Computed values

Al4CuRu, film, in (100) orientation,, thickness ~12 Å, Ni replacing the outermost Al atoms by r2SCAN -> work function 4.71 eV
full-Heusler InNi2Zr(1 1 0) surface, 6.6 Å thick layer by vdW-DF-C09 -> work function 3.79 eV
SrMgSn (Pnma), (100) surface, 12.1 Å film by PBEsol -> work function 4.21 eV
FeTi5N6(0 1 0) surface (C2/m, No. 12), 4.5 Å thick layer by HSE06 (remark: not the ground state) -> work function 3.29 eV
GeSbTe3, P_Sb defect in a sheet, 1 of 8 replaced by r2SCAN+SOC -> work function 4.94 eV
LaNi2In (R-3m), (11-20) surface, 6.6 Å film by PBEsol -> work function 3.65 eV
SnNb5(1 0 0) surface (Cmmm, No. 65), 4.6 Å thick layer by r2SCAN -> work function 4.46 eV
In2Se (P63/mmc), (0001) surface, 22.5 Å film by PBEsol -> work function 3.60 eV
SnGa2Pt7(1 0 0) surface (I4/mmm, No. 139), 8.1 Å thick layer by HSE06 -> work function 4.95 eV
Pt4Co3W2(1 1 0) surface (C2/m, No. 12), 10.3 Å thick layer by vdW-DF2 -> work function 4.96 eV
Cu3Sr2O5(1 0 0) surface (Cmmm, No. 65), 5.8 Å thick layer by BLYP -> work function 3.46 eV
PdSn (P63/mmc), (11-20) surface, 6.1 Å film by EV93 -> work function 3.92 eV